Calculated properties

Sr₂Ti₂Sb₂OF₂ (I4/mmm, no. 139) by GGA-PBEsol => volume 19.2 Å³ per atom
Sr₂Au₂Bi (Immm, no. 71) by MACE-MPA-0 (machine-learned potential) (remark: doubtful: it relaxed to a cell whose proportions differ from the given one's by over 8%) => volume 29.6 Å³ per atom
SnP₂O₆F₂ (P3̄, no. 147) by rev-vdW-DF2 => volume 13.5 Å³ per atom
Nb₂Mn (P3̄m1, no. 164) by GGA-PBEsol => volume 15.0 Å³ per atom
Pt₁₀FeNi (P2/m, no. 10) by GGA-PBEsol (remark: not the ground state) => volume 14.7 Å³ per atom
COS (R3m), at 4 GPa by LDA => volume 14.7 Å³ per atom
ordered Sr₀.₇₅Ca₀.₂₅O (Cmmm, no. 65) by MACE-MPA-0 (machine-learned potential) => volume 16.7 Å³ per atom
KGaBr₆ (P1, no. 1), ε_[001] = -1%, uniaxial by GGA-PBEsol => volume 36.5 Å³ per atom